Simulation summary

[ωB97X-D3(BJ)] gaseous NbEtCl4⁻, doublet, anion of: tetrachloro(ethyl)niobium: niobium–carbon distance (centre to ligand) = 2.135 Å, shortest Nb–Cl bond length (central atom to ligand) = 2.341 Å, longest centre–ligand distance r_max(Nb–Cl) = 2.417 Å, smallest C–Nb–Cl bond angle = 87 deg, widest angle at niobium between Nb–C and Nb–Cl bonds = 120 deg, smallest ∠(Cl–Nb–Cl) = 91 deg
[ωB97X-D3(BJ)] NbCl5 + Zn(C2H5)2 → Nb(C2H5)Cl4 + Zn(C2H5)Cl (gas-phase ligand exchange): new Nb–C bond length in the first product = 2.14 Å, Mayer bond order of the first product's new niobium–carbon bond = 1.08, partial atomic charge (Hirshfeld) on Nb in product 1 = 0.74 e, new Zn–Cl bond length in the second product = 2.11 Å, Mayer's bond order for the new zinc-chlorine bond in the second-listed product = 1.02, Hirshfeld atomic charge of Zn in the second reaction product = 0.50 e